Computed values

When the (100) face of ScFe₂ (Fd-3m) is calculated with r²SCAN, the electron work function is 3.55 eV.
When LiHfAl₆ (Fm-3m) is calculated with r²SCAN, the ΔHf is -0.25 eV atom⁻¹.